Sc3RhGa3Si2(10-10) surface (space group P-62m) (22.6 Å thick film) was studied in HSE12, where its calculated band-gap energy equals 0.0 eV.